Computed values

## C40 vanadium disilicide
DFT-PBEsol results
average energy of a set of vacancies: 2.18 eV

## tetragonal LuNi₂Ge₂ [No. 139]
DFT-r2SCAN results
V/N: 15 Å³ per atom